{"compound": "Zr2AuGe2", "space_group": "P4/mbm, no. 127", "system": "(100) surface, 13.6 Å film", "method": "hybrid DFT (HSE06)", "density of states within about 0.2 eV of the Fermi energy [states/eV per atom]": 0.420}